We ran DFT-PBEsol on a Sn atom occupying a Te lattice site in sphalerite ZnTe (charge state -2) and found that its diagonal element of the isotropic on-site force-constant matrix of Sn is 10.5 eV/Å².